FeV2O6 in P-1 by r²SCAN+U -> nearest-neighbour bond length d(V–O) 1.61 Å, nearest-neighbour bond length d(Fe–O) 2.01 Å
C6H12CuN6O10 in P-1, #2 by r²SCAN+rVV10 -> nearest-neighbour bond length d(N–H) 1.01 Å, nearest-neighbour bond length d(C–H) 1.09 Å, nearest-neighbour bond length d(O–N) 1.23 Å, nearest-neighbour bond length d(C–O) 1.26 Å, nearest-neighbour bond length d(Cu–O) 1.92 Å
KLiInF5 in C2/c, #15 by r²SCAN -> nearest-neighbour bond length d(Li–F) 1.89 Å, nearest-neighbour bond length d(In–F) 2.07 Å, nearest-neighbour bond length d(K–F) 2.58 Å
TlCoVCl6 in C2, #5 by r²SCAN+U+rVV10 -> nearest-neighbour bond length d(V–Cl) 2.37 Å, nearest-neighbour bond length d(Co–Cl) 2.42 Å, nearest-neighbour bond length d(Tl–Cl) 3.13 Å
Mg2Cu3P in P6_3/mmc, #194 by r²SCAN -> nearest-neighbour bond length d(Cu–P) 2.42 Å, nearest-neighbour bond length d(Mg–Cu) 2.80 Å
RbTlAu2S2 in Amm2, #38 by r²SCAN+rVV10 -> nearest-neighbour bond length d(Au–S) 2.32 Å, nearest-neighbour bond length d(Tl–Au) 3.13 Å, nearest-neighbour bond length d(Rb–S) 3.28 Å
Sr3Te2Se in Immm, #71 by r²SCAN+rVV10 -> nearest-neighbour bond length d(Sr–Se) 3.16 Å, nearest-neighbour bond length d(Sr–Te) 3.28 Å
Sc4Mg5Co2 in P2/m by r²SCAN -> nearest-neighbour bond length d(Sc–Co) 2.52 Å, nearest-neighbour bond length d(Mg–Co) 2.88 Å, dNN(Mg–Mg) 2.97 Å
Ir4SnSi3 in Pm, #6 by r²SCAN -> nearest-neighbour bond length d(Ir–Si) 2.37 Å, nearest-neighbour bond length d(Ir–Sn) 2.61 Å
CrRhZnGa in F-43m, #216 by r²SCAN -> nearest-neighbour bond length d(Cr–Zn) 2.61 Å, nearest-neighbour bond length d(Rh–Ga) 2.61 Å, nearest-neighbour bond length d(Rh–Zn) 2.61 Å
Y2ScZr in Amm2 by r²SCAN -> nearest-neighbour bond length d(Sc–Zr) 3.01 Å, nearest-neighbour bond length d(Y–Sc) 3.33 Å, nearest-neighbour bond length d(Y–Zr) 3.38 Å
Ti3CoPt2 in P4/mmm, #123 by r²SCAN -> nearest-neighbour bond length d(Ti–Co) 2.56 Å, nearest-neighbour bond length d(Ti–Pt) 2.73 Å
LaIr4B4 in P4_2/n, #86 by r²SCAN -> dNN(B–B) 1.88 Å, nearest-neighbour bond length d(Ir–B) 2.10 Å, nearest-neighbour bond length d(La–B) 2.93 Å
SmLuS3 in Cmcm, #63 by r²SCAN -> nearest-neighbour bond length d(Lu–S) 2.61 Å, nearest-neighbour bond length d(Sm–S) 2.75 Å
Ca2RhIrSb2 in Ibam, #72 by r²SCAN -> nearest-neighbour bond length d(Rh–Sb) 2.68 Å, nearest-neighbour bond length d(Ir–Sb) 2.70 Å, nearest-neighbour bond length d(Ca–Ir) 3.11 Å
Sc4OsGa3 in P4/mmm, #123 by r²SCAN -> nearest-neighbour bond length d(Sc–Os) 2.77 Å, nearest-neighbour bond length d(Sc–Ga) 2.87 Å
YRuO4 in P21/c by r²SCAN -> nearest-neighbour bond length d(Ru–O) 1.88 Å, nearest-neighbour bond length d(Y–O) 2.22 Å
NiPd4Cu4 in I4/mmm, #139 by r²SCAN -> nearest-neighbour bond length d(Ni–Pd) 2.51 Å, dNN(Cu–Cu) 2.55 Å
K2Pt(H2O2)(CN)4 in C2/c, #15 by r²SCAN -> nearest-neighbour bond length d(O–H) 0.99 Å, nearest-neighbour bond length d(C–N) 1.16 Å, nearest-neighbour bond length d(Pt–C) 1.98 Å, nearest-neighbour bond length d(K–O) 2.82 Å
La2Ni4InSi3 in P-4m2, #115 by r²SCAN -> nearest-neighbour bond length d(Ni–Si) 2.35 Å, nearest-neighbour bond length d(Ni–In) 2.53 Å, nearest-neighbour bond length d(La–Ni) 3.14 Å
Ti2In2C in R-3m, #166 by r²SCAN -> nearest-neighbour bond length d(Ti–C) 2.13 Å, dNN(In–In) 2.83 Å
Cr5Rh6Pt in Immm, #71 by r²SCAN -> nearest-neighbour bond length d(Cr–Rh) 2.63 Å, nearest-neighbour bond length d(Rh–Pt) 2.69 Å
Ta2Nb3Mo2 in R-3m by r²SCAN -> nearest-neighbour bond length d(Nb–Mo) 2.72 Å, nearest-neighbour bond length d(Ta–Mo) 2.74 Å
Ra3MnSn2O9 in P-3m1, #164 by r²SCAN+U -> nearest-neighbour bond length d(Mn–O) 1.98 Å, nearest-neighbour bond length d(Sn–O) 2.08 Å, nearest-neighbour bond length d(Ra–O) 2.89 Å
K2ScCrO4 in P2/m, #10 by r²SCAN+U -> nearest-neighbour bond length d(Cr–O) 2.06 Å, nearest-neighbour bond length d(Sc–O) 2.12 Å, nearest-neighbour bond length d(K–O) 2.64 Å
BaZr2Se4 in Cmcm, #63 by r²SCAN+rVV10 -> nearest-neighbour bond length d(Zr–Se) 2.65 Å, nearest-neighbour bond length d(Ba–Se) 3.20 Å
C4H7NO2S in P2_12_12_1, #19 by r²SCAN+rVV10 -> nearest-neighbour bond length d(H–N) 1.03 Å, nearest-neighbour bond length d(C–H) 1.09 Å, nearest-neighbour bond length d(C–O) 1.25 Å, nearest-neighbour bond length d(C–S) 1.80 Å
BaInF5 in C2/c, #15 by r²SCAN -> nearest-neighbour bond length d(In–F) 2.02 Å, nearest-neighbour bond length d(Ba–F) 2.54 Å
Sr2IrPdGa4 in Amm2, #38 by r²SCAN -> nearest-neighbour bond length d(Ir–Ga) 2.55 Å, nearest-neighbour bond length d(Pd–Ga) 2.59 Å, nearest-neighbour bond length d(Sr–Ir) 3.05 Å, nearest-neighbour bond length d(Sr–Pd) 3.06 Å
KPuH2Br8 in P-1, #2 by r²SCAN+rVV10 -> nearest-neighbour bond length d(H–Br) 1.45 Å, nearest-neighbour bond length d(Pu–Br) 2.67 Å, nearest-neighbour bond length d(K–Br) 3.25 Å
SrPdSnSb in Cmcm, #63 by r²SCAN+rVV10 -> nearest-neighbour bond length d(Pd–Sb) 2.60 Å, nearest-neighbour bond length d(Pd–Sn) 2.70 Å, nearest-neighbour bond length d(Sr–Sb) 3.51 Å
MnPt3Al in C2/c, #15 by r²SCAN -> nearest-neighbour bond length d(Pt–Al) 2.59 Å, nearest-neighbour bond length d(Mn–Pt) 2.60 Å